Calculated properties

LiGaMn2O6 in R3, FM ordering
functional: WC
hole mass (harmonic mean over directions): 2.358 m_e
largest spin moment on one atom: 2.696 μB

NiAs-type BaO in P63/mmc, -2% biaxial strain in the (10-10) plane
functional: HLE16
hole mass (harmonic mean over directions): 1.161 m_e